Hf3CoIrCuAl3 in P-6 was studied in DFT (r2SCAN), where its cell volume per atom equals 16.1 Å³/atom. La2Pt7Al12 in P-6 was studied in DFT (r2SCAN), where its cell volume per atom equals 17.2 Å³/atom. Within DFT (r2SCAN), Na3Ho3HfS8 in R-3m is found to have a cell volume per atom of 23.3 Å³/atom. Y6Ni2Rh in Immm was studied in DFT (r2SCAN), where its cell volume per atom equals 23.8 Å³/atom. Ca5Cu4 in P2_1/c was studied in DFT (r2SCAN), where its cell volume per atom equals 25.3 Å³/atom. Within DFT (r2SCAN), Sm3Cu3Sb4 in I-43d is found to have a cell volume per atom of 22.6 Å³/atom. Within DFT (r2SCAN), Sc5Pt2As in I4/mcm is found to have a cell volume per atom of 20.0 Å³/atom. Within r2SCAN+rVV10, SnCl2·2H2O in P21/c is found to have a cell volume per atom of 14.3 Å³/atom.